DFT results

formula & symmetry & system & method & remark & result \\
\hline
CdCl₂ & R-3m, rhombohedral & biaxial ε∥ = -1.5%, (0001) plane & PET-OMat-S+D3(BJ) (machine-learned potential) & - & energy relative to the unstrained cell 2.398 meV/atom; mean in-plane stress, positive in tension -1.039 GPa \\
CaSrTi₂O₆ & P4mm, tetragonal & - & LAK & doubtful: it includes the strain energy of another functional's geometry & formation energy -3.5 eV/atom \\